| Formula | System | Functional | Effective coordination number of Ge | Mean bond length of Ge [Å] | Effective coordination number of Hf | Mean bond length of Hf [Å] | Effective coordination number of Zr | Mean bond length of Zr [Å] |
|---|---|---|---|---|---|---|---|---|
| monoclinic (P21/c) Hf0.5Zr0.5O2 with Ge on 6.25% of the cation sites and Ce on 6.25% of the cation sites | stress-free, one quasi-random Hf14Zr14Ge2Ce2O64 cell | r2SCAN+rVV10 | 5.2 | 1.905 | 6.5 | 2.124 | 6.4 | 2.126 |